the gas-phase dissociative electron attachment e⁻ + InCl(OtBu) → InCl + OtBu⁻ | PBE0-D3(BJ)//ωB97X-D3(BJ) (remark: not checked against measurements) | minimum energy thermochemically required for the reaction at 0 K -0.54 eV
amorphous In-Ga-Zn oxide (In:Ga:Zn = 1:2:1), Zn atom (bonded to 5 O; to 4 O without the defect; 2.26 Å from the defect) at interstitial H (charge -1; as a hydroxyl; nearest metals Zn at 2.3 Å, Ga at 2.4 Å, Zn at 2.9 Å, In at 2.9 Å and Ga at 3.0 Å) | r2SCAN (remark: not checked against measurements; a learned potential made the glass; metals trap two of the electrons, and in HSE06 such forms are almost never as stable as charge +1; includes a lasting rearrangement of the glass; without the cell's charged background, about 0.2 eV higher per unit of positive charge; with the core hole its sign may differ) | Zn 1s XPS binding energy shift (initial-state approximation) referenced to the mean of all Zn sites in the defect-free film 0.01 eV | initial-state Zn 1s core-level binding energy shift relative to the same atom in the defect-free structure -0.15 eV
isolated slab with 5 metal-atom layers built from bulk non-polar Pbcn Hf<sub>0.5</sub>Zr<sub>0.5</sub>O<sub>2</sub> in the (111) orientation, uncapped, strained +3% along both in-plane axes, Hf and Zr each occupying every other cation plane, face indexed on a 4.9 × 5.7 × 5.2 Å lattice | r²SCAN+rVV10 (remark: not checked against measurements; it may have no barrier to the lower form; only metastable) | effective co-ordination number of cation layer 1, counting inwards from the face with positive bound polarisation charge 4.7 | effective co-ordination number of cation layer 2, counting inwards from the face with positive bound polarisation charge 5.8 | effective co-ordination number of cation layer 3, counting inwards from the face with positive bound polarisation charge 5.8 | effective co-ordination number of cation layer 4, counting inwards from the face with positive bound polarisation charge 5.8 | effective co-ordination number of cation layer 5, counting inwards from the face with positive bound polarisation charge 4.7
amorphous SiO_x network with stoichiometry x = 1.75 (represented by Si<sub>40</sub>O<sub>70</sub>), reaction Si-Si + H2O → Si-OH + H-Si of one molecule with one Si-Si bond, at one 2.35 Å bond picked for a low product and as typical, with the attacked Si bonded to 3 O and 1 Si, and the leaving Si to 3 O and 1 Si at angles of 102°, 103° and 132° to the bond | r²SCAN+rVV10 (remark: this method missed its lab check on reaction energies; the glass is a bond-switching model) | reaction Gibbs energy at 25 °C and 1 bar partial pressure of each gas -0.19 eV | reaction Gibbs energy at 400 °C and 1 bar partial pressure of each gas 0.47 eV | reaction Gibbs energy at 900 °C and 1 bar partial pressure of each gas 1.30 eV
6-cation-layer brookite TiO<sub>2</sub>(100) slab in vacuum, indices based on a 9.2 × 5.4 × 5.1 Å unit cell, +2% in-plane biaxial strain, no adsorbates | r²SCAN on r²SCAN+rVV10 geometries (remark: not checked against measurements; these methods wrongly put other TiO2 phases below rutile) | energy relative to the bulk rutile (P42/mnm) phase without strain 287.1 meV per cation | energy of the equally strained crystal that it was cut from relative to the bulk rutile (P42/mnm) phase without strain -10.7 meV per cation
gaseous TiCl3(StBu), name: (tert-butanethiolato)trichlorotitanium | B2GP-PLYP-D3(BJ)//ωB97X-D3(BJ) (remark: not checked against measurements) | vertical ionization energy 9.39 eV | vertical electron affinity 1.89 eV | EA_ad 2.34 eV | anion vertical detachment energy 2.61 eV
bare Mo(110), one impact of a neutral 15 eV Ar atom, incident along the normal, on a line that passes 0.87 Å from Mo at the top and 0.84 Å from Mo 2.1 Å below the top, slab at 0 K | r²SCAN molecular dynamics (remark: one trajectory, not a mean) | kinetic energy of all atoms neither sputtered nor reflected at the end of the run (316 fs) 2.13 eV | potential-energy increase ΔE<sub>p</sub> in the final frame, at 316 fs 4.00 eV | total energy absorbed by the damping that represents the bulk at the final time of 316 fs 2.60 eV
TiCl4 adsorbed on bare CoSi2(111), ending in a Si-Co-Si trilayer, coverage 0.91 per nm², intact | r²SCAN+rVV10 (remark: at best metastable, as a reacted form is lower in r2SCAN+rVV10) | net atoms-in-molecules (Bader) charge on the adsorbate -0.69 e | work function change upon adsorption 0.08 eV
the aqueous oxidation of the Si-Si bond of SiH(OH)-Si on an edge of a ten-atom cage cut from silicon and capped with H, as on a (100) face (a cluster model of silicon) by HO2⁻, 3 further explicit waters, etchant at 1 mol/L, multistep oxidation | ωB97M-V/SMD//B3LYP-D4 (remark: this method missed its lab check; the change with temperature is unreliable) | ΔG‡ at 80 °C (maximum rise in G from the reactants or any prior minimum) 39.3 kJ mol⁻¹ | log10 of the Eyring rate constant per bond (s⁻¹) at 80 °C and 1 M etchant 7.1
P2(ads) → 2 P(ads) on Ir(111) | harmonic transition-state theory on rev-vdW-DF2 (remark: this method missed its lab check on barriers) | log₁₀ of the forward rate constant k<sub>f</sub> (s⁻¹) at 200 °C 12.1 | log₁₀ of the forward rate constant k<sub>f</sub> (s⁻¹) at 300 °C 12.1 | log₁₀ of the forward rate constant k<sub>f</sub> (s⁻¹) at 400 °C 12.2 | base-10 logarithm of the per-site reverse rate constant in s⁻¹ at 300 °C and unit coverages 2.0
the gas-phase dissociative ionization e⁻ + WBr6 → WBr5⁺ + Br + 2 e⁻ | PBE0-D3(BJ)//ωB97X-D3(BJ) (remark: not checked against measurements) | minimum energy thermochemically required for the reaction at 0 K 9.67 eV
reaction Al(CH3CH(CH2)CH3)2(CH3O)* → Al(CH3CH(CH2)CH3)2* + CH3O* on Al-terminated Al3Ta(110) | harmonic transition-state theory on optB88-vdW//rev-vdW-DF2 (remark: the same calculation in rev-vdW-DF2 missed its lab check on barriers; a bond is so stretched that an adsorbate may be little more than its pieces) | log₁₀ of the forward rate constant k<sub>f</sub> (s⁻¹) at 200 °C 3.6 | log₁₀ of the forward rate constant k<sub>f</sub> (s⁻¹) at 300 °C 5.2 | log₁₀ of the forward rate constant k<sub>f</sub> (s⁻¹) at 400 °C 6.3
alpha-quartz silica [P3<sub>2</sub>21], P atom occupying an O lattice site, charge +1, spin 1, about C1 symmetry, nucleus: P with 2 Si at 2.21 to 2.23 Å, part of the defect and with the most spin | HSE06 (remark: the ground state is unsure; the isotropic part lacks core polarization) | A<sub>iso</sub>(³¹P) 463 MHz | axial hyperfine parameter b of phosphorus-31 (with A∥ = a + 2b) -147 MHz
pristine W(110), reaction IiPr → C9H15N2* + H* (by C-H scission; IiPr = 1,3-diisopropylimidazol-2-ylidene), 1.13 nm² surface unit cell, gas-phase pressure of 10 Pa | transition-state theory on rev-vdW-DF2//r²SCAN+rVV10 (remark: this method missed its lab check on sticking probabilities; assumes that the H is carried off) | log10 of the net rate per site in s⁻¹ at 150 °C, ignoring competing reactions 4.3 | log10 of the net rate per site in s⁻¹ at 250 °C, ignoring competing reactions 4.3 | log10 of the net rate per site in s⁻¹ at 350 °C, ignoring competing reactions 4.2 | log10 of the net rate per site in s⁻¹ at 450 °C, ignoring competing reactions 4.2
TiAlN<sub>2</sub> [I4<sub>1</sub>/amd], interstitial Ru diffusion, chemically ordered alloy | HSE06 on r²SCAN geometries (remark: not checked against measurements; a hybrid on so coarse a k-mesh is unreliable in a metal) | diffusion barrier along [100] 0.83 eV
the gas-phase reaction SiH3Me → SiH2Me + H | a collision-limit estimate on PBE0-D3(BJ) (remark: not checked against measurements) | upper bound on log10(k∞/s⁻¹) at 200 °C -23.3 | upper bound on log10(k∞/s⁻¹) at 300 °C -16.2 | upper bound on log10(k∞/s⁻¹) at 400 °C -11.2